compound & system & functional & remark & ground-state intrinsic atomic orbital (IAO) charge on the hafnium atom [e] \\
\hline
amorphous In2O3 with an amorphous HfO2 overlayer & Hf atom (bonded to 5 O at 1.89 to 2.17 Å; 3.2 Å from the defect's centre; 2.2 Å into the amorphous HfO2 from the interface) at an O vacancy with 2 La in place of 2 Hf beside it (charge +2; 1.5 Å into the amorphous HfO2 from the interface) in a stack & HSE06 & one small model of the interface; includes a wider rearrangement of the stack & 1.57 \\